DFT results

Formula, Space group, System, Method, Result
orthorhombic Ga5Al3Sb8, Amm2, -, PET-OMAD-S (machine-learned potential), B0 48 GPa
tetragonal Ti2TaZrN4, I4/mmm, on the lattice of Ti2TaNbN4, hybrid DFT (HSE06), density of states N(E) averaged over approximately EF ± 0.2 eV 0.336 states/eV per atom
tetragonal MgCdHg2Se4, I-42m, "+1.6% uniaxial strain along [100], other dimensions held", PBE0, calculated min. direct gap 1.641 eV; strain energy 1.429 meV per atom; uniaxial normal stress (compression negative) 1.001 GPa
orthorhombic Ti4CoCuAl4, Amm2, -, DFT (r2SCAN), average distance from Cu to its 12 nearest neighbors 2.649 Å